Calculated properties

MACE-MPA-0 (machine-learned potential) gives the (100) surface of Ag4ZnIn2 (C2/m) (17.4 Å film) a surface energy σ of 0.55 J/m^2.